{"formula": "TaMoS3Se", "sg": "P3m1", "xc": "LDA", "density of states within about 0.2 eV of the Fermi level [states/eV per atom]": 0.439}
{"formula": "PtNi2Si6", "sg": "#164", "xc": "PBE", "density of states within about 0.2 eV of the Fermi level [states/eV per atom]": 0.309}
{"formula": "TiPt2IrSi4", "sg": "#6", "xc": "PBE", "remark": "doubtful", "density of states within about 0.2 eV of the Fermi level [states/eV per atom]": 0.347}
{"formula": "CuBr2", "sg": "#12", "case": "(001)-plane biaxial strain: -1.6%", "xc": "GFN1-xTB (tight binding)", "remark": "doubtful: it relaxed to a cell whose proportions differ from the given one's by over 8%", "density of states within about 0.2 eV of the Fermi level [states/eV per atom]": 1.098, "mean Fermi velocity [10⁵ m/s]": 1.824, "energy relative to the unstrained cell [meV/atom]": 3.177, "mean in-plane stress, positive in tension [GPa]": -1.248}
{"formula": "AlHg", "sg": "#187", "xc": "PBEsol", "density of states within about 0.2 eV of the Fermi level [states/eV per atom]": 0.409, "mean Fermi velocity [10⁵ m/s]": 12.89}
{"formula": "Pb2Cd2SeTe3", "sg": "Pmmm", "xc": "r2SCAN+rVV10", "remark": "doubtful", "density of states within about 0.2 eV of the Fermi level [states/eV per atom]": 0.160}
{"formula": "MoReTe4", "sg": "#8", "xc": "PBE+D3(BJ)", "density of states within about 0.2 eV of the Fermi level [states/eV per atom]": 0.430}
{"formula": "delta-NbN", "xc": "LDA", "density of states within about 0.2 eV of the Fermi level [states/eV per atom]": 0.501, "mean Fermi velocity [10⁵ m/s]": 8.191}
{"formula": "ordered Zr0.5Ti0.5Te2", "case": "freestanding sheet, biaxially strained in plane by +3%", "xc": "LDA", "remark": "doubtful", "density of states within about 0.2 eV of the Fermi level [states/eV per atom]": 0.309}
{"formula": "ordered W0.5Mo0.5Pt", "sg": "#6", "case": "[001] axis strained uniaxially by +4.5%", "xc": "revTPSS", "density of states within about 0.2 eV of the Fermi level [states/eV per atom]": 0.763}
{"formula": "InSn", "sg": "Pm-3m", "xc": "PBE", "density of states within about 0.2 eV of the Fermi level [states/eV per atom]": 0.526, "mean Fermi velocity [10⁵ m/s]": 12.93, "elastic constant C11 [GPa]": 34.29, "elastic constant C12 [GPa]": 43.57, "elastic constant C44 [GPa]": 11.21}
{"formula": "CoB", "sg": "#62", "case": "(001)-plane biaxial strain: -1.6%", "xc": "LDA", "remark": "doubtful", "density of states within about 0.2 eV of the Fermi level [states/eV per atom]": 0.130}
{"formula": "Ti2HfCN2", "sg": "Imm2", "case": "-1% uniaxial strain along [100]", "xc": "PBE", "density of states within about 0.2 eV of the Fermi level [states/eV per atom]": 0.355}
{"formula": "TiWCo4", "sg": "#216", "case": "(111)-plane biaxial strain: +0.75%", "xc": "PBE", "density of states within about 0.2 eV of the Fermi level [states/eV per atom]": 1.607, "spin polarisation near the Fermi level [%]": -17.13, "largest spin moment on one atom [μB]": 0.496, "energy relative to the unstrained cell [meV/atom]": 1.739, "mean in-plane stress, positive in tension [GPa]": 3.311}
{"formula": "ordered Hf0.5Ti0.5NbCN", "sg": "#156", "xc": "PBEsol", "density of states within about 0.2 eV of the Fermi level [states/eV per atom]": 0.236}
{"formula": "TiMo", "sg": "R-3m", "case": "at 6 GPa", "xc": "revTPSS", "density of states within about 0.2 eV of the Fermi level [states/eV per atom]": 1.191, "mean Fermi velocity [10⁵ m/s]": 4.266}